Computed values

[PBEsol] TiWAl intermetallic [No. 42], (001) facet, 7.0 Å slab: density of states within about 0.2 eV of the Fermi level = 1.396 states/eV per atom
[PBEsol] magnesium palladium oxide (MgPdO₂) [No. 166]: density of states within about 0.2 eV of the Fermi level = 1.293 states/eV per atom, mean Fermi velocity = 1.586 10⁵ m/s